Calculated properties

Na3NpF7 (space group Cm) by DFT-r2SCAN => nearest neighbours (Np–F) 2.18 Å, nearest neighbours (Na–F) 2.26 Å
Rb2NbS3 (space group P-1) by r2SCAN+rVV10 => nearest neighbours (Nb–S) 2.28 Å, nearest neighbours (Rb–S) 3.32 Å
MnV3Sb2(PO4)6 (space group P1) by r2SCAN+U => nearest neighbours (P–O) 1.50 Å, nearest neighbours (V–O) 1.79 Å, nearest neighbours (Mn–O) 2.02 Å, nearest neighbours (Sb–O) 2.05 Å
orthorhombic Cs4RbI5 (space group Immm) by r2SCAN+rVV10 => nearest neighbours (Rb–I) 3.68 Å, nearest neighbours (Cs–I) 3.80 Å
Hf3ZrC2Te2 (space group P3m1) by DFT-r2SCAN => nearest neighbours (Hf–C) 2.32 Å, nearest neighbours (Zr–C) 2.37 Å, nearest neighbours (Hf–Te) 2.94 Å
ScPt2Si (space group Cmcm) by DFT-r2SCAN => nearest neighbours (Pt–Si) 2.43 Å, nearest neighbours (Sc–Si) 2.77 Å
Cs2CoU3O12 (space group R-3m) by r2SCAN+U => nearest neighbours (Co–O) 1.87 Å, nearest neighbours (U–O) 1.98 Å, nearest neighbours (Cs–O) 3.25 Å
tetragonal Y2Pt4AgGa3 (space group P-4m2) by DFT-r2SCAN => nearest neighbours (Pt–Ga) 2.43 Å, nearest neighbours (Pt–Ag) 2.72 Å, nearest neighbours (Y–Pt) 3.03 Å
orthorhombic ScZrAl2 (space group Amm2) by DFT-r2SCAN => nearest neighbours (Al–Al) 2.66 Å, nearest neighbours (Sc–Al) 2.91 Å, nearest neighbours (Zr–Al) 2.91 Å
monoclinic NbMo4 (space group C2/m) by DFT-r2SCAN => nearest neighbours (Mo–Mo) 2.70 Å, nearest neighbours (Nb–Nb) 2.76 Å
monoclinic C5H11CoNO7S (space group P21) by r2SCAN+rVV10 => nearest neighbours (H–O) 0.97 Å, nearest neighbours (N–H) 1.02 Å, nearest neighbours (H–C) 1.09 Å, nearest neighbours (C–O) 1.25 Å, nearest neighbours (C–S) 1.81 Å, nearest neighbours (Co–O) 2.02 Å
TaVB4 (space group P6/mmm) by DFT-r2SCAN => nearest neighbours (B–B) 1.76 Å, nearest neighbours (V–B) 2.32 Å, nearest neighbours (Ta–B) 2.42 Å